crystal & system & method & remark & result \\
\hline
amorphous Al$_2$O$_3$ surface with an OH density of 7.2 nm⁻² & reaction O-H* + MoO2Cl2 → O-MoO2Cl* + HCl at a full inhibitor layer of methanesulfonic acid (bound by MeSO3H + OH* → CH3SO3* + H2O; 3.6 per nm²), less one molecule per cell,, 1.11 nm² cell, gas at 10 Pa & transition-state theory on rev-vdW-DF2//r2SCAN+rVV10 & not checked against measurements; one patch of a glass that a learned potential made; the slab has a lower form; with estimated vibrations & Arrhenius activation energy for reaction from the adsorbed state (400 °C) 1.28 eV; log k (base 10, k in s⁻¹) for the surface reaction from the adsorbed state at 400 °C 3.6; lg of the reactive collision probability at the surface at 400 °C -6.2 \\
bare tungsten(110) & reaction Mo(CO)6 → Mo(CO)5* + CO* at a full inhibitor layer of pyrrole (bound by pyrrole → C4H4N* + ½ H2; 4.7 per nm²), less one molecule per cell,, 1.48 nm² cell, gas at 10 Pa & transition-state theory on r2SCAN+rVV10 & not checked against measurements; from a constrained structure, not a true saddle; with estimated vibrations & Arrhenius activation energy for reaction from the adsorbed state (250 °C) 0.36 eV; log10 of the attempt frequency for reaction from the adsorbed state in s⁻¹ at 250 °C 13.1; log k (base 10, k in s⁻¹) for the surface reaction from the adsorbed state at 250 °C 9.6; log10 of the backward rate constant (s⁻¹) at 250 °C 1.1; log10 of the forward turnover frequency in s⁻¹ at 250 °C, neglecting the reverse reaction 3.4 \\
amorphous SiO2 with 4.1 OH per nm² & reaction [C4H9O3P]H* + HfCp2Me2 → [C4H9O3P]Hf(C5H5)2Me* + CH4 (HfCp2Me2 = bis(cyclopentadienyl)dimethylhafnium) at a full inhibitor layer of butylphosphonic acid (bound by BuPO3H2 + OH* → PC4H10O3* + H2O; 3.4 per nm²), less one molecule per cell,, 1.45 nm² cell, gas at 10 Pa & transition-state theory on rev-vdW-DF2//r2SCAN+rVV10 & not checked against measurements; one patch of a glass that a learned potential made; the slab has a lower form; with estimated vibrations & Arrhenius activation energy for reaction from the adsorbed state (250 °C) 0.70 eV; log k (base 10, k in s⁻¹) for the surface reaction from the adsorbed state at 250 °C 4.9; log10 of the backward rate constant (s⁻¹) at 250 °C -15.4; E$_a$,des of the gaseous product at 250 °C (Arrhenius) 0.15 eV; decadic logarithm of the rate constant for release of the gaseous product from the surface in s⁻¹ at 250 °C 11.1; lg of the reactive collision probability at the surface at 250 °C -6.6 \\
bare ruthenium(0001) & reaction Ru(chd)(CO)3 → Ru(chd)(CO)2* + CO* (Ru(chd)(CO)3 = tricarbonyl(1,3-cyclohexadiene)ruthenium) at a full inhibitor layer of pyridine (bound by pyridine → pyridine*; 2.5 per nm²), 1.57 nm² cell, gas at 10 Pa & transition-state theory on rev-vdW-DF2//r2SCAN+rVV10 & not checked against measurements; from a constrained structure, not a true saddle; the inhibitors move aside, over an unknown barrier; the rate leaves out the wait in a deeper state, so may be far too fast; the top may be a constrained point on the way into the layer; with estimated vibrations & Arrhenius activation energy for reaction from the adsorbed state (250 °C) 1.28 eV; log k (base 10, k in s⁻¹) for the surface reaction from the adsorbed state at 250 °C -1.7; log10 of the backward rate constant (s⁻¹) at 250 °C -13.8; lg of the reactive collision probability at the surface at 250 °C -15.4 \\
bare molybdenum(110) & reaction MoO2Br2 → MoO2Br* + Br* at a full inhibitor layer of acetic acid (bound by AcOH → C2H3O* + O* + ½ H2; 3.9 per nm²), less one molecule per cell,, 1.54 nm² cell, gas at 10 Pa & transition-state theory on rev-vdW-DF2//r2SCAN+rVV10 & not checked against measurements; an unconfirmed saddle; with estimated vibrations & Arrhenius activation energy for reaction from the adsorbed state (400 °C) 0.55 eV; log k (base 10, k in s⁻¹) for the surface reaction from the adsorbed state at 400 °C 9.1; log10 of the backward rate constant (s⁻¹) at 400 °C 7.0; log10 of the forward turnover frequency in s⁻¹ at 400 °C, neglecting the reverse reaction 4.1 \\
amorphous HfO$_2$ surface with an OH density of 6.7 nm⁻² & reaction [C6H13S]* + HfCl4 → Cl* + [C6H13S]HfCl3 at a full inhibitor layer of hexanethiol (bound by HexSH + OH* → C6H13S* + H2O; 4.2 per nm²), 1.19 nm² cell, gas at 10 Pa & transition-state theory on optB88-vdW//r2SCAN+rVV10 & not checked against measurements; from a constrained structure, not a true saddle; one patch of a glass that a learned potential made; the top may be a constrained point on the way into the layer; with estimated vibrations & Arrhenius activation energy for reaction from the adsorbed state (250 °C) 0.66 eV; log k (base 10, k in s⁻¹) for the surface reaction from the adsorbed state at 250 °C 6.8; lg of the reactive collision probability at the surface at 250 °C -5.4 \\
bare copper(111) & reaction Hf(OtBu)4 → C16H35HfO4* + H* (by C-H scission; Hf(OtBu)4 = tetrakis(tert-butoxo)hafnium) at a full inhibitor layer of 3-hexyne (bound by hexyne → C6H9* + ½ H2; 2.7 per nm²), less one molecule per cell,, 1.48 nm² cell, gas at 10 Pa & transition-state theory on optB88-vdW//r2SCAN+rVV10 & not checked against measurements; the inhibitors move aside, over an unknown barrier; with estimated vibrations & Arrhenius activation energy for reaction from the adsorbed state (250 °C) 1.78 eV; log k (base 10, k in s⁻¹) for the surface reaction from the adsorbed state at 250 °C -5.6; log10 of the backward rate constant (s⁻¹) at 250 °C 5.0; lg of the reactive collision probability at the surface at 250 °C -14.3 \\
amorphous Si$_3$N$_4$, surface groups: 4.3 NH$_2$/nm² + 4.3 NH/nm² & reaction N-H* + Ru(EtCp)2 → N-Ru(EtCp)* + EtCpH (Ru(EtCp)2 = bis(ethylcyclopentadienyl)ruthenium) at a full inhibitor layer of HCOOH (bound by HCOOH + NH2* → CHO2* + NH3; 4.3 per nm²), less one molecule per cell,, 1.16 nm² cell, gas at 10 Pa & transition-state theory on ωB97M-V//r2SCAN+rVV10 & not checked against measurements; an unconfirmed saddle; crowded by its periodic images; its edge-sharing tetrahedra may be unusually reactive; one patch of a glass that a learned potential made; the slab has a lower form; with estimated vibrations & Arrhenius activation energy for reaction from the adsorbed state (250 °C) 3.19 eV; log k (base 10, k in s⁻¹) for the surface reaction from the adsorbed state at 250 °C -17.8 \\
amorphous MoO$_3$ with 4.1 OH/nm² (model of the native oxide on Mo) & reaction Ru(chd)(CO)3 → Ru(chd)(CO)2* + CO (Ru(chd)(CO)3 = tricarbonyl(1,3-cyclohexadiene)ruthenium), 1.46 nm² cell, gas at 10 Pa & transition-state theory on rev-vdW-DF2//r2SCAN+rVV10 & this method missed its lab check on sticking probabilities; an electron probably moves on adsorption; from a constrained structure, not a true saddle; one patch of a glass that a learned potential made; with estimated vibrations & Arrhenius activation energy for reaction from the adsorbed state (250 °C) 1.01 eV; log k (base 10, k in s⁻¹) for the surface reaction from the adsorbed state at 250 °C 2.8 \\
amorphous TiO$_2$ surface with an OH density of 4.1 nm⁻² & reaction O-H* + Hf(NMe2)4 → O-Hf(NMe2)3* + HNMe2 (Hf(NMe2)4 = tetrakis(dimethylamido)hafnium) at a full inhibitor layer of trimethoxy(propyl)silane (bound by Si(nPr)(OMe)3 + H* → SiC5H13O2* + CH4O; 2.0 per nm²), less one molecule per cell,, 1.46 nm² cell, gas at 10 Pa & transition-state theory on rev-vdW-DF2//r2SCAN+rVV10 & not checked against measurements; from a constrained structure, not a true saddle; one patch of a glass that a learned potential made; with estimated vibrations & Arrhenius activation energy for reaction from the adsorbed state (250 °C) 0.18 eV; log k (base 10, k in s⁻¹) for the surface reaction from the adsorbed state at 250 °C 7.5; log10 of the backward rate constant (s⁻¹) at 250 °C 1.9; lg of the reactive collision probability at the surface at 250 °C -4.3 \\
clean (100) surface of TiN & reaction MoO2Cl2 → MoO2Cl* + Cl* at a full inhibitor layer of benzotriazole (bound by benzotriazole → C6H4N3* + ½ H2; 5.0 per nm²), 1.78 nm² cell, gas at 10 Pa & transition-state theory on rev-vdW-DF2//r2SCAN+rVV10 & not checked against measurements; its electronic state is in doubt; with estimated vibrations & Arrhenius activation energy for reaction from the adsorbed state (400 °C) 2.98 eV; log k (base 10, k in s⁻¹) for the surface reaction from the adsorbed state at 400 °C -11.8; log10 of the backward rate constant (s⁻¹) at 400 °C -0.5; log10 of the forward turnover frequency in s⁻¹ at 400 °C, neglecting the reverse reaction -22.1 \\
amorphous WO3 with 4.1 OH per nm² (a model of tungsten's native oxide) & reaction O-H* + Ru(EtCp)2 → O-Ru(EtCp)* + EtCpH (Ru(EtCp)2 = bis(ethylcyclopentadienyl)ruthenium) at a full inhibitor layer of bis(dimethylamino)dimethylsilane (bound by SiMe2(NMe2)2 + 2 H* → SiC4H13N* + C2H7N; 2.0 per nm²), less one molecule per cell,, 1.46 nm² cell, gas at 10 Pa & transition-state theory on optB88-vdW//r2SCAN+rVV10 & not checked against measurements; from a constrained structure, not a true saddle; one patch of a glass that a learned potential made; with estimated vibrations & Arrhenius activation energy for reaction from the adsorbed state (250 °C) 1.87 eV; log k (base 10, k in s⁻¹) for the surface reaction from the adsorbed state at 250 °C -4.9; log10 of the backward rate constant (s⁻¹) at 250 °C 12.6; lg of the reactive collision probability at the surface at 250 °C -10.8 \\
Si(100)-2×1 fully covered by H–Si–Si–OH dimers with the same orientation along the row & reaction aniline → NHPh* + H* (by N-H scission, opening one of the surface's Si-Si bonds), 1.18 nm² cell, gas at 10 Pa & transition-state theory on HSE06-D3(BJ)//r2SCAN+rVV10 & r2SCAN+rVV10 missed its lab check on sticking probabilities; the saddle covers only part of the step & Arrhenius activation energy for reaction from the adsorbed state (250 °C) 1.22 eV; log k (base 10, k in s⁻¹) for the surface reaction from the adsorbed state at 250 °C 1.1; log10 of the backward rate constant (s⁻¹) at 250 °C 0.5; log10 of the forward turnover frequency in s⁻¹ at 250 °C, neglecting the reverse reaction -5.3 \\
AlN(0001), with NH2 on three in four of the top Al atoms and NH3 on the rest, carrying the product of Ru(tmm)(CO)3 → Ru(tmm)(CO)2* + CO & reaction Ru(tmm)(CO)2* + H2 → Ru(tmm)(CO)2(H2) (which leaves the surface), 1.00 nm² cell, gas at 10 Pa & transition-state theory on HSE06-D3(BJ)//r2SCAN+rVV10 & not checked against measurements; the polar slab has an unscreened field; the precursor's own reaction is doubtful & Arrhenius activation energy for reaction from the adsorbed state (250 °C) 0.82 eV; log k (base 10, k in s⁻¹) for the surface reaction from the adsorbed state at 250 °C 4.0; log10 of the backward rate constant (s⁻¹) at 250 °C 5.8; lg of the reactive collision probability at the surface at 250 °C -8.2 \\